Calculated properties

Mg2Ge3O8 [P63mc] by r2SCAN → formation energy -2.17 eV/atom
ordered Sr₀.₅Ca₀.₅AlSiN₃ [P1] by r2SCAN → formation energy -1.49 eV/atom
ZrTiC [C2/m] by r2SCAN → formation energy -0.70 eV/atom
BeSiP₂ [I4̄2d] by r2SCAN → formation energy -0.45 eV/atom